At the rVV10 level, a neutral Li interstitial in In3Ga5Se6S2 (space group P3m1) (48-atom cell, from the pure elements) shows a ΔEf of -0.68 eV. At the PET-MAD-S 1.6 (machine-learned potential) level, a neutral W-on-Hf antisite in Hf2WGa2 (space group P4/mbm) (30-atom cell, from the pure elements) shows a ΔEf of 1.55 eV. According to DFT-PBEsol, the neutral Vac_Ni defect in hexagonal Al₃Ni₂La (space group P6/mmm, No. 191) (54-atom supercell, elemental reference states) has a ΔEf of 1.36 eV. At the DFT-r2SCAN level, a neutral Hf-on-Ni antisite in HfNiGe2 (space group P4/nmm) (32-atom cell, from the pure elements) shows a ΔEf of 1.11 eV. At the DFT-PBEsol level, the neutral Pbᵢ defect in triclinic PbAuNaTe₂ (space group P-1, No. 2) (30-atom supercell, elemental reference states) shows a ΔEf of 1.35 eV. At the DFT-HSE06 level, the neutral Vac_Ge defect (site 2 of 4) in monoclinic NiCo₃Ge₈ (space group C2, No. 5) (36-atom supercell, elemental reference states) (remark: doubtful: it includes the strain energy of another functional's geometry) shows a ΔEf of 1.69 eV. At the SOGGA level, the neutral Vac_In defect in rhombohedral InMg₂N (space group R-3m, No. 166) (28-atom supercell, elemental reference states) (remark: doubtful: it includes the strain energy of another functional's geometry) shows a ΔEf of 0.91 eV. According to DFT-PBEsol, the neutral Oᵢ defect in monoclinic NbTa₂SbO₁₀ (space group Cm, No. 8) (28-atom supercell, elemental reference states) has a ΔEf of 0.45 eV.